compound; symmetry; method; remark; highest phonon wavenumber at q = 0 (without LO–TO splitting) [cm^-1]
ScRu2Bi; #225; DFT-PBEsol; without LO-TO splitting; 237